Computed values

| compound | system | method | remark | initial-state O 1s binding energy relative to the average for oxygen in the defect-free film [eV] | initial-state O 1s core-level binding energy shift relative to the same atom in the defect-free structure [eV] |
|---|---|---|---|---|---|
| InGaZnO4 quenched into the amorphous state at 3 K ps⁻¹ | O atom (bonded to 1 In, 1 Ga and 1 Zn; 3.38 Å from the defect) at interstitial H (charge -1; as a hydroxyl; nearest metals Ga at 2.4 Å, Zn at 2.5 Å, Zn at 2.9 Å, Zn at 2.9 Å and Ga at 3.1 Å) | r2SCAN meta-GGA | not checked against measurements; a learned potential made the glass; metals trap two of the electrons, and in HSE06 such forms are almost never as stable as charge +1; without the cell's charged background, about 0.2 eV higher per unit of positive charge; with the core hole its sign may differ | 0.04 | 0.19 |